| Crystal | Symmetry | Theory | Remark | Energy per atom referenced to the P42/mnm structure [meV per atom] |
|---|---|---|---|---|
| carbon dioxide (CO2) | No. 60 | GAM | doubtful: it includes the strain energy of another functional's geometry | 3.69 |